Calculated properties

1. tetragonal UNi<sub>2</sub>P<sub>2</sub> (uranium nickel phosphide) (I4/mmm): DFT-r2SCAN site magnetic moment (max.) 2.16 Bohr magnetons, volume magnetization μ<sub>0M</sub> 0.00 T, absolute DOS spin polarization at E<sub>F</sub> 0.00 %, energy of the lowest non-ferromagnetic order relative to the ferromagnetic state -39 meV per magnetic atom